We ran PET-OMAD-S+D3(BJ) (machine-learned potential) on baddeleyite-type TaNO (under biaxial strain of -0.8% in the (010) plane) and found that its E(ε) − E(0) is 2.129 meV atom⁻¹ and its half-trace of the in-plane stress tensor (compression negative) is -3.801 GPa.
We ran WC on wurtzite GaN (P63mc) (+3% biaxial strain in the (10-10) plane, other dimensions held) and found that its E(ε) − E(0) is 27.40 meV atom⁻¹ and its half-trace of the in-plane stress tensor (compression negative) is 11.80 GPa.
We ran PET-OMat-S (machine-learned potential) on AlN (F-43m, no. 216) (ε_biax = +3% in the (001) plane, all other strains zero) and found that its E(ε) − E(0) is 24.31 meV atom⁻¹ and its half-trace of the in-plane stress tensor (compression negative) is 11.44 GPa.
When Ga2AlBN4 (P-42m) (+0.75% biaxial strain in the (001) plane) is calculated with DFT-r2SCAN, the E(ε) − E(0) is 1.161 meV atom⁻¹ and the half-trace of the in-plane stress tensor (compression negative) is 2.764 GPa.
We ran DFT-r2SCAN on Ba3SrHf4O12 (Amm2, no. 38) (under biaxial strain of +1.2% in the (001) plane) and found that its E(ε) − E(0) is 4.066 meV atom⁻¹ and its half-trace of the in-plane stress tensor (compression negative) is 3.710 GPa.
When SrMgC2O6 (R-3) (-2% biaxial strain in the (0001) plane) is calculated with DFT-PBEsol, the E(ε) − E(0) is 5.342 meV atom⁻¹ and the half-trace of the in-plane stress tensor (compression negative) is -3.748 GPa.
We ran rev-vdW-DF2 on 1T-HfSe2 (strained +2.4% in shear between [1-100] and [11-20]) and found that its E(ε) − E(0) is 2.125 meV atom⁻¹ and its shear stress is 1.145 GPa.
We ran Stillinger-Weber (force field) on Hg2Cd2Se3Te (Pm, no. 6) (under biaxial strain of -0.75% in the (100) plane) and found that its E(ε) − E(0) is 0.947 meV atom⁻¹ and its half-trace of the in-plane stress tensor (compression negative) is -0.692 GPa.